Q: What does r²SCAN give for a Vac_{Pd} (q = 0) center in BaMg4Pd in Pmma (supercell size: 24 atoms)?
A: The density of states within about 0.4 eV of the Fermi level is 0.583 states/eV per atom.